First-principles data

rhombohedral SrPb3Br8 in R-3m by HSE06 hybrid DFT -> computed min. direct gap 3.82 eV, computed electronic band gap E_g with SOC included 3.10 eV, computed minimum vertical band gap in the presence of SOC 3.28 eV
orthorhombic BaLuCuSe3 in Cmcm by r2SCAN+rVV10 -> effective mass of electrons 0.53 m_e
monoclinic Ba8PtP2 in C2/m by r2SCAN meta-GGA -> shortest Ba–Pt distance 3.16 Å, shortest Ba–P distance 3.18 Å
Hf3Ga4 in Cmcm by r2SCAN meta-GGA -> ρλ along the worst axis 19.6 ×10⁻¹⁶ Ω m²
orthorhombic Sc2NiP in Amm2 by r2SCAN meta-GGA -> Ni-site V_zz 2.60 ×10²¹ V/m², nickel electric field gradient (EFG) asymmetry parameter 0.42, absolute value of the nuclear quadrupole coupling constant of nickel 10.2 MHz, frequency of the uppermost Ni NQR line 5.24 MHz, P-site V_zz -1.71 ×10²¹ V/m², phosphorus electric field gradient (EFG) asymmetry parameter 0.02
monoclinic In3GaSn in P21/m by r2SCAN meta-GGA -> mean atoms-in-molecules (AIM) charge on In 0.13 e, mean atoms-in-molecules (AIM) charge on Ga -0.27 e, mean atoms-in-molecules (AIM) charge on Sn -0.13 e
Ba2Mg15Al2 in R-3m by r2SCAN meta-GGA -> formation energy -0.06 eV atom⁻¹
tetragonal Zr2AuZn2 in P4/mbm by r2SCAN meta-GGA -> L* value 78, a* coordinate in CIELAB color space 0.00, b* value 3, CIELAB chroma C* 3